Simulation summary

- clean copper (111) surface, reaction HfCp(NMe2)3 → C11H22HfN3* + H* (by C-H scission; HfCp(NMe2)3 = (cyclopentadienyl)tris(dimethylamido)hafnium) at a full inhibitor layer of trichloro(propyl)silane (bound by Si(nPr)Cl3 → SiC3H7Cl2* + Cl*; 2.0 per nm²), in-plane cell area 1.48 nm²: r2SCAN+rVV10 (remark: not checked against measurements; a product has no bond to the surface, and might desorb; the inhibitors move aside, over an unknown barrier) reaction energy to the adsorbed products, relative to the separated reactants -0.39 eV
- θ-Al2O3 (C2/m), vacancy of Al next to a vacancy of O, charge +1, spin 1, on the Al site with 4 O at a mean 1.77 Å and the O site with 3 Al at a mean 1.83 Å, about C1 symmetry, nucleus: Al with 4 O at 1.76 to 1.79 Å, 6.04 Å from the atom with the most spin: HSE06 ²⁷Al C<sub>Q</sub> -6.64 MHz, asymmetry of the EFG tensor 0.53, N↑ − N↓ in the atom's Voronoi cell -0.003 electrons, s-projected spin magnetization within the atom's PAW sphere -0.002 electrons, integrated p spin density inside the atomic PAW sphere -0.003 electrons, N<sub>d</sub>↑ − N<sub>d</sub>↓ in the atom's PAW sphere 0.001 electrons
- Hf(HI)NI adsorbed on the Hf/N termination of HfN(100): optB88-vdW//rev-vdW-DF2 (remark: the same calculation in rev-vdW-DF2 missed its lab check; the program warned about an electronic state) formation energy taking Hf(s), HI(g), NH<sub>3</sub>(g) and H<sub>2</sub>(g) as the reference states -3.65 eV
- a-InGaZnO<sub>4</sub> (cooling rate 3 K/ps), O atom (neighbours Ga at 1.84 Å (which has 4 O), In at 2.04 Å (4 O), Zn at 2.05 Å (4 O); 2.81 Å from the defect) at an O vacancy (charge +1; the missing O was bonded to 3 In; nearest metals In at 2.1 Å, In at 2.2 Å, In at 2.3 Å, Zn at 2.9 Å and Ga at 3.4 Å): HSE06 on r2SCAN geometries (remark: not checked against measurements; a learned potential made the glass; this form is never the stable one in HSE06) ¹⁷O a<sub>iso</sub> -54.2 MHz, ¹⁷O HFC tensor principal value of least magnitude -44.8 MHz, principal ¹⁷O hyperfine coupling constant of intermediate magnitude -45.3 MHz, ¹⁷O hyperfine principal value (largest in magnitude) -72.4 MHz
- gas-phase dissociative electron attachment e⁻ + Si(iBu)F3 → Si(iBu)F2 + F⁻: B2GP-PLYP-D3(BJ)//ωB97X-D3(BJ) (remark: not checked against measurements) thermochemical onset at 0 K 3.64 eV
- cubic nickel monoaluminide (Pm-3m, No. 221), pulled along [100] under a steady isostatic pressure of 4 GPa, otherwise free to deform, stress and strain zeroed after pressurization: r²SCAN (remark: past the first instability in r2SCAN) volumetric strain at a tensile strain of 70% 30.6 %
- rocksalt MgO with 1 Mg replaced by Be in a supercell of 16 formula units, (001)-oriented film under 0% biaxial strain, space group R3m, pseudocubic axes with a ≤ b, single domain, 0 K, constant strain: LDA (remark: not checked against measurements; r2SCAN+rVV10 missed a lab check of how strain shifts anatase's soft mode; r2SCAN+rVV10 misses the rise in permittivity seen in real (Be,Mg)O films) out-of-plane induced polarization at 1 MV/cm (softer sense) 0.80 μC/cm², electrostatic energy density stored at 1 MV/cm in the dielectrically softer direction along the film normal 0.40 J/cm³
- ionization equilibrium C<sub>4</sub>H<sub>6</sub>O<sub>5</sub> ⇌ H⁺ + C<sub>4</sub>H<sub>5</sub>O<sub>5</sub>⁻ (aqueous), ligand, in any protonation state: L-malate: r2SCAN-D4/SMD//B3LYP-D4 with no outer waters and a literature proton hydration energy (remark: the same calculation in ωB97M-V/SMD missed its lab check; the method's mean absolute error on like measurements is 3.4 log units) pK_a at 25 °C 1.0
- In-Ga-Zn oxide (amorphous, 2:2:1 metal atomic ratio), O atom (bonded to 1 In, 2 Ga and 1 Zn at 1.88 to 2.55 Å), defect-free, melt-quenched sample 7: r²SCAN (remark: such values missed their lab check; a learned potential made the glass) C_Q(¹⁷O) 2.94 MHz, asymmetry η<sub>Q</sub> of the quadrupole coupling tensor 0.41
- α-cristobalite SiO<sub>2</sub>(101) surface with a single-silanol density of 4.9 nm⁻², reaction O-SiMe3* + [AlMe2(OiPr)]2 → O-Al2Me3(OiPr)2* + SiMe4 (inhibitor's displacement; following O-H* + SiMe3(NMe2) → O-SiMe3* + HNMe2; the grafted Si is bonded to one O of the surface), in-plane supercell area 1.63 nm²: r2SCAN+rVV10 zero-point vibrational energy (ZPVE) correction to the barrier height, measured from the adsorbed state -0.02 eV, ZPE(TS) − ZPE(separated reactants) -0.01 eV, ΔZPE_ads before reaction 0.01 eV, ZPE contribution to the overall reaction energy, with reactants and products both at infinite separation 0.03 eV
- wurtzite AlN with Hf on 4.17% of the cation sites and C on 4.17% of the anion sites, stress-free, one quasi-random Al46Hf2C2N46 cell: PBEsol (remark: the same calculation in r2SCAN+rVV10 missed its lab check) high-frequency dielectric constant perpendicular to the c axis 4.81, high-frequency dielectric constant parallel to the c axis 5.12
- isolated system of two neutral rubidium atoms, lowest unrestricted SCF solution located: scalar-relativistic r2SCAN ⟨S²⟩ at 3.5 Å 0.00
- amorphous In2O3, O atom (bonded to 4 In; 3.04 Å from the defect) at interstitial H (charge -1; as H on metal; nearest metals In at 1.9 Å, In at 2.0 Å, In at 2.8 Å, In at 2.8 Å and In at 3.1 Å): HSE06 on r2SCAN geometries (remark: such values missed their lab check; a learned potential made the glass; usually not the lowest form at this charge; includes a lasting rearrangement of the glass) C_Q(¹⁷O) -2.49 MHz
- β-Si3N4(0001) with 6.0 OH and 6.0 NH per nm², carrying the product of Ru(dmbd)(CO)3 → Ru(dmbd)(CO)2* + CO, reaction Ru(dmbd)(CO)2* + H2 → RuH(CO)2(dmbd·H)*, A = 1.50 nm², P = 10 Pa: transition-state theory on HSE06-D3(BJ)//r2SCAN+rVV10 (remark: not checked against measurements; a lower path may exist; the saddle may be that of another motion; the slab has a lower form) log10 of the rate constant from the adsorbed state in s⁻¹ at 250 °C 5.5
- gas-phase reaction Cu(allyl) → Cu + allyl: ωB97M(2)//PBE0-D3(BJ) (remark: not checked against measurements) BDE_298 186.8 kJ mol⁻¹
- free-standing Hf<sub>0.5</sub>Zr<sub>0.5</sub>O<sub>2</sub> slab (parent phase: monoclinic P21/c, orientation: (111), cation layers: 5), ordered in alternate Hf and Zr planes, 1×2 simulation cell, zero adsorbate coverage: PBEsol on r2SCAN+rVV10 geometries (remark: not checked against measurements) surface energy per unit area (mean of both faces) 1.34 J/m^2, ΔE vs. bulk monoclinic (P21/c) 409.5 meV per cation, absolute difference in E<sub>vac</sub> between the top and bottom surfaces 0.01 eV
- Au_3 on H-terminated Si(100)-(2×1), one H per dimer atom, putative ground state, reactive adsorption included: PBEsol (remark: the same calculation in r2SCAN+rVV10 missed its lab check; it reacts with the surface, and a lower structure may well be missing) E<sub>b</sub>/n relative to isolated adatoms (positive = attractive) 0.61 eV, E<sub>f</sub>/atom, referenced to the bulk metal 0.82 eV, mean adsorption energy per atom relative to free atoms (positive = exothermic) 2.91 eV
- amorphous HfO<sub>2</sub> film surface with an areal OH density of 6.7/nm², reaction Hf(NMe2)4 → HfC8H24N4(H)* (in which the surface's O-H bond parts, with what it took from the surface in brackets; Hf(NMe2)4 = tetrakis(dimethylamido)hafnium) at a full inhibitor layer of methanesulfonic acid (bound by MeSO3H + OH* → CH3SO3* + H2O; 4.2 per nm²), in-plane cell area 1.19 nm²: r2SCAN+rVV10 (remark: one patch of a glass that a learned potential made; other bonds change too) r‡(N–H) for the reacting atoms 1.37 Å, r‡(O–H) for the reacting atoms 1.22 Å
- amorphous In-Ga-Zn oxide (In:Ga:Zn = 1:1:2), Zn atom (bonded to 4 O; 3.91 Å from the defect) at interstitial H (charge -1; as H on metal; nearest metals Zn at 1.5 Å, In at 2.0 Å, In at 3.3 Å, Zn at 3.6 Å and In at 3.7 Å): r²SCAN (remark: not checked against measurements; a learned potential made the glass; usually not the lowest form at this charge; includes a lasting rearrangement of the glass; without the cell's charged background, about 0.2 eV higher per unit of positive charge; with the core hole its sign may differ) initial-state contribution to the Zn 1s binding energy shift from the average over Zn atoms in the defect-free film -0.53 eV, Zn 1s binding energy shift in the initial-state approximation, relative to the same atom without the defect 0.01 eV
- (-101) twinning interface in monoclinic ZrO<sub>2</sub>: r²SCAN (remark: from thin grains and few k-points, so it can be tenths of an eV off) theoretical band-gap energy 4.01 eV
- gaseous SiH(SH), name: hydrido(sulfanyl)silicon: ωB97M-V//ωB97X-D3(BJ) Si 3p AO contribution to the excess-electron MO (optimized anion) 87 %, S 3p AO contribution to the excess-electron MO (optimized anion) 11 %, rms radius of the anion orbital holding the extra electron after geometry relaxation 2.1 Å
- tetragonal P42/nmc ZrO<sub>2</sub> with Sr and Mo substituting 6.25% and 6.25% of the cations, respectively, fully relaxed, single Zr<sub>28</sub>Sr<sub>2</sub>Mo<sub>2</sub>O<sub>64</sub> SQS: LDA (remark: not checked against measurements) shortest pseudocubic lattice parameter 5.054 Å, intermediate axis length of the pseudocubic unit cell 5.104 Å, longest pseudocubic lattice parameter 5.123 Å
- In-Ga-Zn oxide (amorphous, 1:3:2 metal atomic ratio), Zn atom (with a share of the trapped electrons; neighbours O at 1.98, 2.02 and 2.10 Å; nearest metal Ga at 2.47 Å; 1.61 Å from the defect) at an O vacancy holding one H (charge -1; as H on metal; the missing O was bonded to 1 Ga and 3 Zn; nearest metals Ga at 1.6 Å, Zn at 1.6 Å, Ga at 2.0 Å, Ga at 3.2 Å and Ga at 3.3 Å): r²SCAN (remark: a learned potential made the glass; it may ionize in a larger cell; metals trap two of the electrons, and in HSE06 such forms are almost never as stable as charge +1) s-electron gain inside the atomic sphere vs. the same atom with no defect 0.08
- asymmetric coincidence-site-lattice GB in bcc Mo, Σ = 75, 52.2°, (3 -4 0)/(2 -11 10), with O interstitial, MLFF-screened site, rank 42 out of 142 counting from the most stable, areal solute concentration 0.67 atoms/nm²: LAK + Landauer transport (remark: the same calculation in r2SCAN missed its lab check on pure metals' clean boundaries) Δγ<sub>GB</sub> (specific resistance change from the clean GB) 0.041 fΩ m², areal resistance 1.04 fΩ m², mean electron reflectance with the (3 -4 0) grain as the incident side 54.5 %, mean electron reflectance with the (2 -11 10) grain as the incident side 53.8 %, Landauer–Büttiker conductance per unit area 0.5208 ×10¹⁵ S/m²
- one B atom on free-standing monolayer h-BN with a single N vacancy, the relaxed defect's two sides differ, and one is called the upper: r2SCAN+rVV10 (remark: r2SCAN+rVV10 missed the one such barrier measured; only between two bound sites, not for getting free; leaving the opening costs more; changing places with one of the sheet's atoms may be far easier) barrier to pass through the sheet from where it lands (from above) 0.21 eV, barrier to pass through the sheet from where it lands (from below) 0.21 eV
- the reaction Al(N(CH3)2)3* + TaI5* → Al(N(CH3)2)3I* + TaI4* on Al-terminated Al3Ta(110): harmonic transition-state theory on r2SCAN+rVV10//rev-vdW-DF2 (remark: the same calculation in rev-vdW-DF2 missed its lab check on barriers) log10(k<sub>f</sub>/s⁻¹) at 200 °C, per site at unit coverages -0.4, log10(k<sub>f</sub>/s⁻¹) at 300 °C, per site at unit coverages 2.0, log10(k<sub>f</sub>/s⁻¹) at 400 °C, per site at unit coverages 3.6, lg(k<sub>rev</sub>/s⁻¹) at 300 °C, site-normalised, unit coverages -2.4
- bare TiN(100) surface, reaction [C2H5O]* + Ru(tmm)(CO)3 → [C2H5O]Ru(tmm)(CO)2* + CO (Ru(tmm)(CO)3 = tricarbonyl(trimethylenemethane)ruthenium) at a full inhibitor layer of ethanol (bound by EtOH → C2H5O* + ½ H2; 6.7 per nm²), in-plane cell area 1.78 nm²: optB88-vdW//r2SCAN+rVV10 (remark: not checked against measurements; from a constrained structure, not a true saddle; its electronic state is in doubt) energy barrier with respect to the adsorbed state 5.54 eV
- hydrolysis of the Si–Si bond in the SiGe cluster model SiH(GeH<sub>3</sub>)(SiH<sub>3</sub>)-SiH<sub>3</sub> in aqueous solution, pure water, 3 explicit water molecules added, direct reaction, no adduct formed: ωB97M-V/C-PCM//B3LYP-D4 (remark: this method missed its lab check) Gibbs free energy barrier at 25 °C (largest rise from the reactants or any preceding minimum) 153.6 kJ mol⁻¹, log10 of the per-bond transition state theory rate in s⁻¹ at 25 °C in pure H2O -14.1
- the W adatom on bcc W(321), ideal cut: r2SCAN + transition-state theory with r2SCAN vibrations (remark: this method missed its lab check; a lower path may exist) log10[D<sub>d</sub> (cm²/s)] across [-111] at T = 300 °C -21.9, log10 δD_s (cm³/s) at 100 °C, ⊥ [-111] -51.2, log10 δD_s (cm³/s) at 300 °C, ⊥ [-111] -36.4, log10 δD_s (cm³/s) at 400 °C, ⊥ [-111] -32.3
- the gas-phase dissociative ionization e⁻ + SnF → Sn⁺ + F + 2 e⁻: CCSD(T)//ωB97X-D3(BJ) (remark: not checked against measurements) thermochemical onset at 0 K 12.03 eV
- gas-phase dissociative ionization e⁻ + Co(MeCp)2 → Co(MeCp)⁺ + MeCp + 2 e⁻: B2GP-PLYP-D3(BJ)//ωB97X-D3(BJ) (remark: not checked against measurements) thermochemical onset at 0 K 10.69 eV
- near-interface V_Si in the Si(001)/SiO<sub>2</sub> system, interface model 3, Si side of interface 2, depth 8.8 Å, site with 4 Si neighbors, E<sub>F</sub> = E<sub>VBM</sub> of Si, Si reference: r²SCAN (remark: one site in one model; not checked against measurements) E<sub>f</sub> (q = +2) 4.20 eV, E<sub>f</sub> (q = +1) 3.88 eV, E<sub>f</sub> (q = 0) 3.82 eV